DFT results

[GGA-PBEsol] L12 AuNi₃: density of states within about 0.2 eV of the Fermi level = 1.687 states/eV per atom, mean Fermi velocity = 2.186 10⁵ m/s, spin polarisation near the Fermi level = -77.19 %, shear modulus (Hill average) = 79.89 GPa, Young's modulus (Hill average) = 212.6 GPa, elastic constant C11 = 274.9 GPa
[DFT-LDA] Cu₄Ta₃ in I4/mmm: density of states within about 0.2 eV of the Fermi level = 0.698 states/eV per atom
[r²SCAN] TiHfCN in R3m: density of states within about 0.2 eV of the Fermi level = 0.292 states/eV per atom, mean Fermi velocity = 6.743 10⁵ m/s
[GGA-PBEsol] Fe₃Mn in Pmma, +3% strain applied along the [100] axis: density of states within about 0.2 eV of the Fermi level = 1.135 states/eV per atom, spin polarisation near the Fermi level = 48.19 %, largest spin moment on one atom = 2.213 μB, energy relative to the unstrained cell = 8.510 meV/atom, uniaxial stress, positive in tension = 8.314 GPa
[OFR2] WSe₂ in P-3m1, at 8 gigapascals: density of states within about 0.2 eV of the Fermi level = 0.395 states/eV per atom, mean Fermi velocity = 4.541 10⁵ m/s
[r²SCAN] LaAgZn2 in Fm-3m: density of states within about 0.2 eV of the Fermi level = 0.414 states/eV per atom, mean Fermi velocity = 4.934 10⁵ m/s, shear modulus (Hill average) = 13.82 GPa, Young's modulus (Hill average) = 38.82 GPa, elastic constant C11 = 93.38 GPa, elastic constant C12 = 54.78 GPa
[WC] AuCaSb in P6₃mc, biaxially strained by +0.8% in the (10-10) plane: density of states within about 0.2 eV of the Fermi level = 0.044 states/eV per atom, energy relative to the unstrained cell = 0.883 meV/atom, mean in-plane stress, positive in tension = 0.758 GPa
[GGA-PBEsol] AgPt₆Sc in P4/mmm, +1.6% (001) biaxial strain, out-of-plane dimension fixed: density of states within about 0.2 eV of the Fermi level = 0.975 states/eV per atom, energy relative to the unstrained cell = 11.84 meV/atom, mean in-plane stress, positive in tension = 7.327 GPa